Relaxed structures from a DFT study of interstitial O near the interface of Al2SiO5 on GaN(0001)

They can include metastable forms and reference structures, such as a clean host or a free molecule. Learned potentials proposed many of the starting structures, and made any amorphous part.

A periodic cell (Al30Ga75H4N75O77Si15, charge +1, net moment 1 μB), relaxed in r2SCAN:
276
Lattice="11.4785 0 0 -0.4415 11.47 0 0.5053 -0.5656 23.5528" pbc="T T T"
N 3.582 0.917 0.024
N 0.436 1.65 0.029
N 10.271 7.842 0.05
N 7.222 8.598 0.027
N 0.986 10.129 0.031
N 8.049 5.547 0.073
N 9.363 10.863 0.063
Ga 4.408 4.482 0.184
Ga 8.446 0.715 0.494
Ga 5.376 1.494 0.493
Ga 7.56 3.729 0.543
Ga 3.618 7.516 0.522
Ga 2.21 2.169 0.641
Ga 10.668 3.001 0.622
Ga 1.365 5.282 0.575
Ga 9.855 6.001 0.584
Ga 6.682 6.821 0.613
Ga 0.575 8.322 0.641
Ga 5.836 9.824 0.552
Ga 2.809 10.543 0.581
Ga 8.923 9.073 0.707
Ga -0.35 11.365 0.698
O 3.95 4.294 2.091
N 8.473 0.68 2.482
N 5.405 1.455 2.485
N 7.685 3.731 2.512
N 1.346 5.308 2.545
N 9.809 6.054 2.55
N 3.617 7.56 2.533
N 5.845 9.877 2.524
N 2.758 10.628 2.547
N 2.238 2.132 2.58
N 10.713 2.971 2.575
N 6.778 6.867 2.574
N 0.574 8.326 2.577
N 8.967 9.108 2.624
N -0.355 11.35 2.617
N 4.993 4.64 2.873
Ga 6.723 0.166 3.175
Ga 3.643 0.932 3.198
Ga 0.494 1.648 3.247
Ga 8.964 2.444 3.177
Ga 2.434 3.907 3.228
Ga 11.079 4.776 3.21
Ga 8.054 5.538 3.188
Ga 1.882 7.052 3.232
Ga 10.283 7.82 3.224
Ga 7.196 8.634 3.211
Ga 4.072 9.362 3.179
Ga 1.007 10.108 3.23
Ga 9.353 10.889 3.227
Ga 6.047 3.093 3.273
Ga 5.038 6.515 3.277
N 6.731 0.179 5.135
N 8.945 2.46 5.134
N 2.755 3.992 5.117
N 8.057 5.527 5.146
N 4.079 9.358 5.143
N 3.643 0.937 5.153
N 0.551 1.693 5.19
N 5.881 3.204 5.189
N 11.151 4.759 5.155
N 4.972 6.337 5.195
N 1.881 7.062 5.175
N 10.279 7.831 5.172
N 7.175 8.604 5.162
N 0.997 10.122 5.178
N 9.377 10.893 5.171
Ga 11.584 -0.093 5.84
Ga 8.496 0.688 5.805
Ga 5.402 1.432 5.816
Ga 2.322 2.199 5.824
Ga 10.704 2.975 5.799
Ga 7.644 3.741 5.809
Ga 4.538 4.519 5.753
Ga 1.435 5.284 5.807
Ga 9.831 6.043 5.787
Ga 6.747 6.818 5.811
Ga 3.638 7.591 5.832
Ga 0.563 8.345 5.831
Ga 8.942 9.105 5.808
Ga 5.84 9.865 5.802
Ga 2.76 10.622 5.826
N 8.508 0.689 7.75
N 5.389 1.457 7.748
N 10.71 2.979 7.743
N 7.621 3.738 7.746
N 4.511 4.514 7.707
N 1.447 5.276 7.743
N 9.845 6.042 7.725
N 6.723 6.803 7.745
N 11.578 -0.094 7.799
N 2.316 2.209 7.78
N 3.649 7.571 7.763
N 0.577 8.359 7.781
N 8.942 9.097 7.757
N 5.835 9.869 7.751
N 2.756 10.618 7.787
Ga 8.07 5.54 8.335
Ga 6.729 0.195 8.362
Ga 3.647 0.921 8.426
Ga 0.533 1.698 8.405
Ga 8.952 2.471 8.393
Ga 5.831 3.252 8.367
Ga 2.766 4.009 8.4
Ga 11.163 4.761 8.371
Ga 4.953 6.283 8.408
Ga 1.894 7.061 8.407
Ga 10.285 7.827 8.377
Ga 7.167 8.589 8.384
Ga 4.079 9.335 8.446
Ga 9.36 10.869 8.438
Ga 0.999 10.138 8.484
N 6.72 0.229 10.278
N 8.958 2.491 10.346
N 5.82 3.271 10.31
N 11.176 4.758 10.317
N 8.085 5.554 10.252
N 1.902 7.056 10.335
N 10.315 7.816 10.311
N 7.152 8.575 10.319
N 3.643 0.916 10.388
N 0.511 1.695 10.364
N 2.751 4.009 10.364
N 4.946 6.262 10.363
N 4.078 9.303 10.392
N 9.319 10.858 10.414
N 0.987 10.172 10.495
Ga 5.409 1.47 10.94
Ga 2.295 2.209 10.894
Ga 7.606 3.798 10.858
Ga 9.842 6.044 10.871
Ga 6.724 6.782 10.904
Ga 5.851 9.888 10.915
Ga 8.448 0.714 10.975
Ga 10.707 3.009 10.99
Ga 1.442 5.302 10.973
Ga 0.589 8.325 10.959
Ga 8.92 9.021 11.024
Ga 11.495 -0.061 11.061
Ga 4.51 4.512 11.056
Ga 3.647 7.526 11.124
Ga 2.822 10.594 11.13
H 9.035 8.657 12.502
O 6.017 10.363 12.619
O 7.575 3.835 12.703
O 9.796 5.679 12.713
O 6.836 6.408 12.688
O 8.356 1.09 12.839
O 5.456 1.822 12.796
O 2.24 2.095 12.753
O 0.965 8.187 12.768
O 11.095 0.378 12.911
O 11.107 3.163 12.89
O 4.164 4.169 12.921
O 1.19 5.46 12.87
O 3.574 7.079 12.901
O 3.312 10.443 12.893
Al 7.114 2.264 13.402
Al 0.622 1.785 13.522
Al 11.144 4.837 13.499
Al 8.191 5.433 13.514
Al 3.871 2.246 13.607
Al 2.153 6.669 13.799
Al 9.512 0.189 13.895
O 8.144 10.102 14.026
Si 6.455 10.089 14.108
Si 0.554 8.835 14.195
Al 6.352 7.051 14.294
O 1.331 10.224 14.445
Si 2.873 10.806 14.386
Si 4.276 4.775 14.454
O 10.495 8.894 14.49
O 8.13 7.038 14.625
O 5.944 8.66 14.633
O 3.467 0.904 14.656
O 8.755 4.476 14.887
O 5.557 5.608 14.86
Al 8.835 8.638 14.858
O 7.105 2.41 15.07
O 4.085 3.26 15.139
O 2.943 5.518 15.105
O 1.162 7.556 15.093
O 6.476 -0.268 15.167
O 0.797 1.753 15.195
O 11.192 5.258 15.273
O 9.743 0.771 15.471
O 3.549 10.285 15.849
Si 9.762 4.769 16.037
Al 0.091 6.772 16.433
O 8.619 9.227 16.435
Al 5.604 -0.37 16.65
Al 1.054 0.848 16.579
Si 6.666 2.443 16.561
Al 3.629 2.402 16.741
O 5.301 1.53 16.841
O 10.104 3.393 16.886
O 0.745 10.6 16.878
Al 9.494 1.402 17.008
O 1.752 3.531 16.998
Al 2.765 5.054 16.965
O 9.69 6.129 16.959
O 6.615 3.896 17.21
O 2.681 0.995 17.309
O 1.449 6.192 17.422
O 11.148 8.163 17.405
Al 2.645 10.655 17.393
O 7.766 1.6 17.502
Al 11.706 3.262 17.747
O 4.003 3.893 17.743
O 3.877 6.621 17.683
O 6.695 6.804 17.703
Si 8.127 9.709 17.839
O 6.514 10.134 17.757
O 11.298 1.406 17.895
Si 0.378 9.441 17.97
O 9.34 -0.271 18.241
Al 8.415 6.754 18.209
O 2.015 9.076 18.188
O 4.197 10.823 18.22
Al 2.398 7.345 18.433
Si 5.308 6.916 18.496
Al 5.561 4.089 18.567
O 8.414 8.453 18.84
Al 10.729 0.153 19.244
O 11.297 4.113 19.224
Al 5.423 10.069 19.215
O 11.23 10.204 19.213
Al 7.542 1.698 19.345
O 8.783 5.313 19.252
O 4.948 8.308 19.274
O 9.151 2.538 19.403
O 5.389 5.593 19.525
O 6.203 2.808 19.615
Si 9.706 4.089 19.653
O 7.062 0.072 19.957
O 2.046 6.991 20.039
O 10.643 0.885 20.902
O 5.333 10.019 21.086
O 1.353 2.542 21.212
O 2.279 4.72 21.223
O 1.747 -0.372 21.291
O 7.662 1.961 21.31
O 10.043 3.816 21.287
O 9.372 7.297 21.288
O 6.34 7.5 21.329
O 8.029 9.862 21.342
O 4.6 2.707 21.391
Si 6.258 2.932 21.428
Al 5.667 5.88 21.433
O 0.264 6.031 21.449
O 0.214 8.656 21.446
O 2.92 9.039 21.361
Al 9.419 2.128 21.54
Al 0.403 4.233 21.47
O 6.699 4.48 21.479
Si 2.395 6.343 21.461
O 4.035 6.657 21.48
Al 4.593 8.425 21.511
Si 6.737 10.799 21.474
Al 0.797 0.972 21.729
Al 2.969 3.181 21.666
Al 7.919 8.142 21.672
Si 10.858 7.321 21.843
Si 1.51 9.589 21.804
H 4.049 0.337 22.555
H 8.514 4.988 22.605
H 9.867 10.226 22.596
N 7.162 -0.346 23.255
N 2.3 6.502 23.349
N 9.442 1.922 23.429
N 6.311 2.673 23.379
N 3.089 3.359 23.508
N 11.649 4.159 23.458
N 5.458 5.707 23.507
N 4.617 8.719 23.491

A periodic cell (Al30Ga75H4N75O77Si15, charge +1, net moment 1 μB), relaxed in r2SCAN:
276
Lattice="11.4785 0 0 -0.4415 11.47 0 0.5053 -0.5656 23.5528" pbc="T T T"
N 3.576 0.906 0.034
N 10.256 7.823 0.037
N 7.218 8.589 0.025
N 0.991 10.116 0.03
N 0.456 1.651 0.057
N 2.676 3.963 0.065
N 8.051 5.537 0.074
Ga 3.566 7.494 0.087
N 9.376 10.857 0.069
Ga 8.451 0.711 0.491
Ga 5.375 1.481 0.492
Ga 7.554 3.718 0.547
Ga 5.831 9.817 0.539
Ga 10.666 2.991 0.626
Ga 4.487 4.508 0.573
Ga 1.375 5.27 0.592
Ga 9.858 5.981 0.588
Ga 6.683 6.817 0.616
Ga 0.553 8.321 0.631
Ga 2.815 10.525 0.58
Ga 2.232 2.184 0.676
Ga 8.917 9.068 0.702
Ga -0.335 11.365 0.712
O 3.012 7.42 2.022
N 8.491 0.689 2.473
N 5.394 1.435 2.478
N 7.593 3.726 2.518
N 5.896 9.924 2.515
N 2.289 2.194 2.604
N 10.676 2.948 2.576
N 4.507 4.493 2.552
N 1.369 5.226 2.559
N 9.839 6.021 2.555
N 6.795 6.795 2.578
N 0.471 8.343 2.573
N 8.924 9.107 2.621
N 2.759 10.607 2.555
N -0.336 11.365 2.63
N 4.059 7.687 2.829
Ga 6.752 0.217 3.172
Ga 3.634 0.937 3.196
Ga 0.527 1.688 3.245
Ga 8.908 2.455 3.176
Ga 5.834 3.203 3.167
Ga 2.744 3.992 3.201
Ga 11.101 4.708 3.218
Ga 8.087 5.497 3.185
Ga 10.203 7.814 3.232
Ga 7.157 8.597 3.211
Ga 1.001 10.102 3.243
Ga 9.357 10.893 3.223
Ga 5.132 6.153 3.271
Ga 1.572 6.966 3.266
Ga 4.175 9.553 3.287
N 6.735 0.184 5.135
N 8.932 2.46 5.132
N 5.839 3.223 5.125
N 8.063 5.516 5.144
N 1.879 7.059 5.146
N 3.634 0.932 5.155
N 0.544 1.69 5.191
N 2.752 3.988 5.155
N 11.151 4.751 5.161
N 4.987 6.261 5.19
N 10.27 7.821 5.177
N 7.162 8.59 5.163
N 4.095 9.39 5.208
N 0.999 10.116 5.187
N 9.372 10.884 5.168
Ga 11.578 -0.093 5.836
Ga 8.497 0.689 5.804
Ga 5.399 1.448 5.788
Ga 2.313 2.206 5.819
Ga 10.693 2.968 5.799
Ga 7.605 3.729 5.776
Ga 4.517 4.484 5.808
Ga 1.44 5.254 5.81
Ga 9.828 6.028 5.791
Ga 6.747 6.798 5.807
Ga 3.667 7.57 5.779
Ga 0.555 8.347 5.84
Ga 8.933 9.099 5.808
Ga 5.866 9.878 5.834
Ga 2.75 10.636 5.857
N 8.507 0.684 7.75
N 5.388 1.457 7.732
N 10.704 2.974 7.743
N 7.607 3.729 7.726
N 4.508 4.502 7.745
N 1.444 5.274 7.745
N 9.84 6.034 7.727
N 6.721 6.797 7.743
N 3.651 7.561 7.726
N 11.573 -0.1 7.798
N 2.31 2.202 7.784
N 0.577 8.352 7.782
N 8.941 9.09 7.756
N 5.843 9.867 7.771
N 2.75 10.617 7.806
Ga 8.063 5.526 8.327
Ga 6.726 0.2 8.362
Ga 3.647 0.924 8.427
Ga 0.529 1.692 8.404
Ga 8.944 2.471 8.386
Ga 5.831 3.241 8.379
Ga 2.756 4 8.409
Ga 11.159 4.755 8.37
Ga 4.951 6.279 8.406
Ga 1.901 7.056 8.398
Ga 10.282 7.818 8.376
Ga 7.171 8.578 8.389
Ga 4.077 9.323 8.434
Ga 9.357 10.864 8.438
Ga 0.993 10.136 8.488
N 8.081 5.544 10.248
N 6.717 0.226 10.278
N 8.955 2.487 10.342
N 5.821 3.262 10.321
N 11.174 4.753 10.316
N 1.905 7.051 10.327
N 10.315 7.809 10.31
N 7.154 8.565 10.321
N 3.644 0.915 10.39
N 0.508 1.689 10.365
N 2.745 4.003 10.371
N 4.944 6.259 10.361
N 4.075 9.295 10.384
N 9.315 10.852 10.415
N 0.983 10.167 10.496
Ga 2.291 2.202 10.895
Ga 7.605 3.791 10.865
Ga 9.837 6.037 10.868
Ga 6.722 6.774 10.901
Ga 5.85 9.881 10.904
Ga 8.446 0.71 10.973
Ga 5.409 1.463 10.95
Ga 10.704 3.003 10.987
Ga 1.438 5.299 10.971
Ga 0.589 8.318 10.953
Ga 8.919 9.014 11.024
Ga 11.492 -0.067 11.061
Ga 4.507 4.507 11.053
Ga 3.648 7.521 11.123
Ga 2.821 10.59 11.122
H 9.038 8.64 12.5
O 6.015 10.349 12.61
O 7.577 3.829 12.71
O 9.793 5.673 12.711
O 6.835 6.399 12.685
O 8.354 1.085 12.838
O 5.458 1.815 12.807
O 2.239 2.088 12.754
O 0.975 8.186 12.76
O 11.094 0.373 12.911
O 11.105 3.159 12.889
O 4.165 4.164 12.919
O 1.185 5.458 12.868
O 3.579 7.072 12.9
O 3.311 10.453 12.888
Al 7.116 2.258 13.414
Al 0.619 1.781 13.521
Al 11.141 4.833 13.498
Al 8.191 5.426 13.518
Al 3.87 2.243 13.605
Al 2.155 6.662 13.794
Al 9.512 0.185 13.889
O 8.148 10.095 14.015
Si 6.46 10.083 14.097
Si 0.56 8.83 14.186
Al 6.349 7.048 14.286
O 1.335 10.219 14.444
Si 2.873 10.808 14.382
Si 4.279 4.77 14.451
O 10.501 8.879 14.48
O 8.126 7.033 14.621
O 5.947 8.658 14.633
O 3.466 0.905 14.663
Al 8.839 8.629 14.844
O 8.756 4.477 14.894
O 5.557 5.607 14.86
O 7.121 2.413 15.083
O 4.093 3.255 15.137
O 2.941 5.506 15.099
O 1.169 7.553 15.085
O 6.486 -0.267 15.152
O 0.793 1.747 15.193
O 11.188 5.26 15.271
O 9.735 0.767 15.466
O 3.556 10.285 15.842
Si 9.762 4.77 16.045
Al 0.089 6.774 16.418
O 8.63 9.217 16.422
Al 5.613 -0.375 16.632
Al 1.069 0.871 16.591
Si 6.685 2.45 16.575
Al 3.664 2.387 16.732
O 5.323 1.524 16.838
O 10.097 3.405 16.91
Al 2.745 5.029 16.949
O 0.753 10.619 16.88
Al 9.494 1.358 17.016
O 1.722 3.528 17.002
O 9.691 6.136 16.961
O 6.607 3.901 17.227
O 2.699 1.002 17.312
O 1.452 6.191 17.399
O 11.163 8.171 17.391
Al 2.656 10.661 17.387
O 7.781 1.614 17.525
O 3.994 3.891 17.728
O 3.893 6.647 17.67
O 6.697 6.808 17.749
O 6.529 10.121 17.74
Al 11.69 3.264 17.767
Si 8.145 9.702 17.826
O 11.296 1.408 17.905
Si 0.387 9.45 17.961
O 9.365 -0.278 18.22
Al 8.425 6.754 18.221
O 2.024 9.084 18.174
O 4.215 10.82 18.206
Al 2.401 7.351 18.388
Si 5.301 6.916 18.519
Al 5.54 4.078 18.584
O 8.436 8.457 18.835
Al 5.455 10.098 19.202
O 11.237 10.197 19.214
Al 10.739 0.147 19.255
O 11.303 4.09 19.264
O 8.798 5.317 19.263
O 4.945 8.315 19.32
Al 7.518 1.72 19.371
O 9.133 2.544 19.467
O 5.346 5.588 19.543
O 6.169 2.801 19.626
Si 9.706 4.093 19.686
O 7.111 0.061 19.936
O 2.074 6.974 19.991
O 10.651 0.892 20.908
O 5.34 10.053 21.064
O 2.303 4.689 21.222
O 1.722 -0.383 21.299
O 7.625 1.934 21.344
O 1.39 2.537 21.288
O 10.044 3.824 21.318
O 9.373 7.276 21.276
O 6.335 7.473 21.315
O 2.916 9.05 21.322
O 8.028 9.841 21.343
O 4.587 2.587 21.413
Al 5.667 5.843 21.443
O 0.294 6.02 21.413
Si 2.303 6.315 21.422
Al 4.598 8.446 21.382
O 0.225 8.628 21.441
Al 9.398 2.13 21.535
Si 6.215 2.909 21.506
Al 0.419 4.194 21.476
O 6.692 4.448 21.472
O 4.003 6.662 21.524
Si 6.755 10.806 21.47
Al 7.915 8.12 21.671
Al 0.802 0.971 21.757
Al 3.022 3.184 21.765
Si 10.858 7.3 21.834
Si 1.51 9.581 21.799
H 4.035 0.339 22.565
H 8.523 4.974 22.606
H 9.886 10.22 22.602
N 7.169 -0.354 23.25
N 2.212 6.491 23.27
N 9.443 1.918 23.427
N 6.293 2.682 23.419
N 4.621 8.734 23.44
N 11.664 4.148 23.462
N 5.477 5.689 23.503

A periodic cell (Al30Ga75H4N75O77Si15, charge +2), relaxed in r2SCAN:
276
Lattice="11.4785 0 0 -0.4415 11.47 0 0.5053 -0.5656 23.5528" pbc="T T T"
N 3.596 0.98 0.035
N 10.282 7.834 0.037
N 0.479 1.682 0.068
N 2.712 3.996 0.1
N 8.031 5.549 0.077
Ga 3.457 7.768 0.12
N 9.403 10.855 0.058
Ga 8.493 0.718 0.499
Ga 5.41 1.468 0.505
Ga 7.582 3.707 0.547
Ga 5.888 9.845 0.518
Ga 10.678 3.006 0.635
Ga 1.428 5.316 0.634
Ga 9.875 5.996 0.602
Ga 2.821 10.636 0.575
Ga 2.243 2.218 0.706
Ga 4.473 4.45 0.72
N 4.755 6.442 0.719
Ga 6.745 6.854 0.725
Ga 0.549 8.373 0.652
Ga 8.927 9.07 0.688
Ga -0.315 11.387 0.698
O 4.23 6.712 2.122
N 3.35 7.854 2.243
N 8.512 0.653 2.477
N 5.447 1.337 2.477
N 7.658 3.688 2.527
N 5.89 9.806 2.493
N 2.763 10.64 2.532
N 2.32 2.193 2.625
N 10.728 2.969 2.582
N 1.505 5.293 2.581
N 9.914 6.011 2.554
N 0.524 8.359 2.574
N 8.952 9.077 2.608
N -0.323 11.371 2.615
N 4.615 4.292 2.66
N 6.901 6.732 2.652
Ga 6.774 0.109 3.169
Ga 3.67 0.924 3.207
Ga 0.557 1.685 3.249
Ga 8.969 2.421 3.187
Ga 5.943 3.051 3.212
Ga 11.215 4.738 3.218
Ga 8.204 5.436 3.221
Ga 1.812 7.082 3.213
Ga 10.268 7.805 3.233
Ga 7.199 8.553 3.245
Ga 4.115 9.413 3.159
Ga 1.016 10.122 3.234
Ga 9.385 10.865 3.218
Ga 2.799 3.971 3.253
Ga 5.357 5.899 3.393
N 6.76 0.129 5.126
N 8.969 2.422 5.139
N 1.907 7.041 5.145
N 4.11 9.315 5.11
N 3.667 0.9 5.16
N 0.57 1.666 5.191
N 5.891 3.169 5.162
N 2.778 3.958 5.191
N 11.189 4.73 5.16
N 8.1 5.474 5.169
N 5.014 6.225 5.202
N 10.294 7.796 5.175
N 7.193 8.554 5.179
N 1.018 10.096 5.175
N 9.398 10.852 5.163
Ga 11.6 -0.115 5.83
Ga 8.518 0.649 5.803
Ga 5.434 1.393 5.803
Ga 2.336 2.168 5.827
Ga 10.726 2.946 5.802
Ga 7.651 3.686 5.805
Ga 4.545 4.424 5.835
Ga 1.469 5.249 5.809
Ga 9.868 6.004 5.801
Ga 6.79 6.771 5.835
Ga 3.676 7.537 5.777
Ga 0.582 8.318 5.823
Ga 8.962 9.072 5.817
Ga 5.865 9.826 5.804
Ga 2.784 10.585 5.817
N 8.516 0.655 7.748
N 5.413 1.415 7.742
N 10.723 2.946 7.749
N 7.631 3.697 7.746
N 1.461 5.248 7.749
N 9.856 6.007 7.734
N 3.67 7.525 7.719
N 5.854 9.831 7.748
N 11.585 -0.124 7.787
N 2.327 2.166 7.787
N 4.528 4.465 7.761
N 6.738 6.767 7.759
N 0.584 8.32 7.769
N 8.951 9.063 7.761
N 2.77 10.575 7.776
Ga 8.082 5.495 8.339
Ga 6.745 0.153 8.372
Ga 3.666 0.885 8.407
Ga 0.545 1.661 8.406
Ga 8.963 2.435 8.394
Ga 5.854 3.201 8.384
Ga 2.765 3.965 8.408
Ga 11.176 4.73 8.37
Ga 4.964 6.248 8.41
Ga 1.912 7.032 8.392
Ga 10.291 7.793 8.379
Ga 7.18 8.555 8.4
Ga 4.098 9.288 8.418
Ga 9.37 10.84 8.43
Ga 1 10.102 8.454
N 6.732 0.185 10.298
N 5.83 3.228 10.321
N 11.174 4.731 10.315
N 8.08 5.518 10.259
N 1.902 7.034 10.324
N 10.302 7.786 10.314
N 7.156 8.545 10.34
N 3.66 0.881 10.372
N 0.519 1.657 10.374
N 8.962 2.459 10.354
N 2.74 3.963 10.373
N 4.941 6.231 10.363
N 4.091 9.265 10.36
N 9.317 10.837 10.395
N 0.967 10.133 10.459
Ga 5.423 1.431 10.944
Ga 2.307 2.156 10.898
Ga 7.609 3.763 10.871
Ga 9.836 6.012 10.87
Ga 6.72 6.748 10.905
Ga 0.577 8.293 10.942
Ga 5.849 9.854 10.944
Ga 8.46 0.686 10.988
Ga 10.714 2.979 10.976
Ga 4.507 4.473 11.03
Ga 1.441 5.275 10.959
Ga 8.925 9.007 11.028
Ga 2.802 10.55 11.028
Ga 11.483 -0.099 11.051
Ga 3.646 7.502 11.11
H 9.076 8.786 12.528
O 7.574 3.806 12.718
O 9.777 5.658 12.716
O 6.804 6.369 12.691
O 5.923 10.304 12.671
O 5.475 1.8 12.803
O 2.27 1.931 12.771
O 1.166 5.462 12.845
O 0.861 8.153 12.78
O 3.149 10.313 12.804
O 11.037 0.344 12.905
O 8.34 1.04 12.866
O 11.13 3.139 12.877
O 4.127 4.119 12.879
O 3.532 7.085 12.891
Al 7.126 2.244 13.427
Al 0.598 1.73 13.485
Al 11.138 4.817 13.479
Al 8.173 5.42 13.519
Al 3.885 2.183 13.595
Al 2.076 6.725 13.755
Al 9.477 0.135 13.935
O 8.054 10.074 14.137
Si 0.416 8.831 14.188
Si 6.365 10.038 14.167
Al 6.281 6.994 14.291
O 1.103 10.303 14.326
Si 2.696 10.699 14.261
Si 4.171 4.75 14.394
O 3.747 0.717 14.641
O 10.379 8.823 14.571
O 8.055 6.998 14.651
O 5.879 8.596 14.679
O 5.46 5.554 14.844
O 8.718 4.452 14.887
O 2.853 5.527 15.039
Al 8.716 8.598 14.978
O 0.868 1.7 15.143
O 7.114 2.313 15.113
O 3.912 3.236 15.089
O 1.108 7.607 15.102
O 6.366 -0.328 15.233
O 11.178 5.246 15.249
O 9.782 0.707 15.523
O 3.261 10.103 15.707
Si 9.752 4.736 16.014
Al 4.973 0.031 16.13
Al 11.509 6.779 16.423
Al 0.934 0.774 16.532
Si 6.64 2.468 16.59
O 8.526 9.124 16.581
O 5.16 1.723 16.8
Al 3.408 2.529 16.757
O 10.094 3.368 16.845
O 1.744 3.516 16.933
Al 2.701 5.114 16.857
O 9.687 6.108 16.931
O 0.631 10.53 16.871
Al 9.403 1.256 17.079
O 2.633 0.935 17.156
O 6.599 3.95 17.182
Al 2.506 10.553 17.302
O 1.42 6.21 17.392
O 3.864 6.725 17.477
O 11.097 8.117 17.481
O 7.701 1.66 17.617
Al 11.68 3.244 17.685
O 3.923 4.013 17.686
O 6.738 6.933 17.66
O 11.331 1.414 17.902
O 4.166 10.821 17.881
Si 0.3 9.411 18.027
Si 8.234 9.652 18.039
O 9.471 -0.279 18.231
Al 8.477 6.763 18.198
O 1.954 9.07 18.209
Si 5.277 7.018 18.281
O 6.752 10.171 18.265
Al 2.402 7.357 18.366
Al 5.478 4.13 18.477
O 8.615 8.364 18.979
Al 5.25 10.021 18.974
O 11.348 4.194 19.104
O 4.798 8.312 19.189
Al 10.788 0.209 19.298
O 8.799 5.335 19.279
O 5.317 5.696 19.332
O 11.232 10.21 19.278
O 9.231 2.62 19.421
Al 7.546 2.056 19.457
O 6.091 3.013 19.668
Si 9.815 4.164 19.659
O 2.198 6.965 19.982
O 7.76 0.653 20.546
O 5.482 10.261 20.804
O 10.702 0.981 20.916
Al 5.507 6.091 21.025
O 6.334 7.597 21.209
O 2.965 9.226 21.221
O 1.693 -0.329 21.29
O 1.461 2.593 21.322
O 10.209 3.86 21.27
O 2.429 4.727 21.28
O 9.434 7.2 21.307
O 8.097 9.803 21.346
O 7.717 2.907 21.394
O 0.414 6.043 21.424
Si 2.306 6.347 21.448
O 0.301 8.614 21.422
Al 4.637 8.679 21.389
Al 9.362 2.189 21.483
O 4.6 2.401 21.471
Si 6.912 10.865 21.465
Al 0.509 4.206 21.569
O 4.021 6.827 21.619
Al 7.976 8.095 21.595
Si 6.099 3.1 21.66
Al 0.818 1.04 21.771
Al 3.107 3.193 21.801
Si 10.92 7.302 21.843
Si 1.536 9.644 21.767
O 5.859 4.701 21.901
H 4.073 0.457 22.566
H 8.537 5.001 22.609
H 9.902 10.227 22.59
N 7.219 -0.354 23.252
N 2.213 6.55 23.298
N 4.668 8.919 23.332
N 9.454 1.921 23.399
N 6.288 2.705 23.497
N 11.708 4.18 23.507
N 7.73 7.995 23.534
N 1.531 9.584 23.549
